{"formula": "P63mc ZnO containing 1.2×10²¹ cm⁻³ of Ti_Zn substitutional defects (2.78% of Zn sites)", "case": "neutral dopants arranged periodically, fixed undoped r2SCAN cell, without spin-orbit interaction", "xc": "TASK on r2SCAN geometries", "remark": "not checked against measurements; dopant states pin the Fermi level, so the carrier count is an estimate", "mean energy of the second-lowest minority-spin Ti d level in the conduction band (above the valence band edge) [eV]": 4.14, "bottom of the second-lowest minority-spin Ti d level in the conduction band (above the valence band edge) [eV]": 4.08, "top of the second-lowest minority-spin Ti d level in the conduction band (above the valence band edge) [eV]": 4.38, "filling of the second-lowest minority-spin Ti d level in the conduction band [%]": 0.0, "share on Ti of the second-lowest minority-spin Ti d level in the conduction band [%]": 79}